According to HSE06, the Cl-F pair (ClO–FO) in baddeleyite (zirconium dioxide) (charge +1, spin 1/2, on the O site with 3 Zr at a mean 2.09 Å and the O site with 3 Zr at a mean 2.09 Å, about C1 symmetry, nucleus: Zr with 7 O at 2.05 to 2.28 Å, 3.18 Å from the atom with the most spin) (remark: not checked against measurements) has a quadrupole coupling eQVzz/h of ⁹¹Zr of -10.1 MHz and a field-gradient asymmetry η of 0.10.